First-principles data

KSO3Cl (Pnma, #62) was studied in HSE06, where its calculated least direct gap equals 6.09 eV and its calculated band gap with spin-orbit coupling equals 6.08 eV.
Within HSE06, Ra2CrPuO6 (Fm-3m, #225) is found to have a calculated least direct gap of 2.66 eV.
Rb2NbF6 (P-3m1, #164) was studied in GW (G₀W₀@r2SCAN), where its calculated least direct gap equals 4.39 eV, its calculated band gap with spin-orbit coupling equals 4.27 eV, its quasiparticle weight at valence top equals 0.81 and its quasiparticle weight at conduction bottom equals 0.80.
RbPaN2 (R-3m, #166) was studied in HSE06, where its calculated least direct gap equals 3.31 eV, its calculated band gap with spin-orbit coupling equals 2.72 eV and its calculated least direct gap with spin-orbit coupling equals 2.91 eV.